{"compound": "Co₇V₃", "space_group": "C2/m, no. 12", "system": "(100) facet, slab thickness = 12.4 Å", "method": "MEAM (force field)", "γ_surf [J/m²]": 2.34}